Q: What does ωB97M-V//ωB97X-D3(BJ) give for the gas-phase dissociation NiCl2(OMe2)⁺ → NiCl2⁺ + Me2O (remark: not checked against measurements; a ground state's spin is unsure; spin-contaminated)?
A: The energy change on dissociation at 0 K is 2.50 eV.